Simulation summary

Q: What does PBEsol (partly with r²SCAN force constants) + T-matrix give for Ag on Al's site in alpha-Al2O3 (R-3c) (charge -2, Ag relaxed off the site) (remark: not checked against measurements; the defect's scattering is probably a little low; a weak resonance can come from the cell's size)?
A: The resonance frequency for phonon scattering is 2.5 THz.

Task: estimate the r²SCAN + T-matrix result for a manganese atom occupying a magnesium lattice site in B1 MgO (neutral defect with 5 unpaired electrons) (remark: not checked against measurements; leaves out scattering by the defect's spin or reorientation).
Answer: resonance frequency for phonon scattering 5.8 THz

Q: What does HSE06 (partly with r²SCAN force constants) + T-matrix give for a niobium atom occupying a carbon lattice site in 3C-SiC (q = +3, Nb displaced from the lattice site on relaxation, similar to a vacancy–interstitial complex) (remark: not checked against measurements; the defect's scattering is probably a little low; a weak resonance can come from the cell's size)?
A: The resonance frequency for phonon scattering is 4.6 THz.

Q: What does r²SCAN + T-matrix give for a beryllium atom occupying a zinc lattice site in sphalerite ZnSe (electrically neutral) (remark: not checked against measurements; a lower structure may have been missed; this charge state may not be the stable one)?
A: The resonance frequency for phonon scattering is 3.1 THz.